Computed values

[DFT-HSE06] ordered GeSe₀.₂₅S₀.₇₅ in P1̄, no. 2, boron incorporated on the selenium sublattice (BSe), ordered alloy (remark: this charge state isn't settled): distance from the B atom to its nearest neighbour, S (charge +1) = 1.83 Å, displacement of the B atom from the lattice site (charge +1) = 2.14 Å, distance from the B atom to its nearest neighbour, Ge (charge -3) = 2.10 Å, displacement of the B atom from the lattice site (charge -3) = 0.19 Å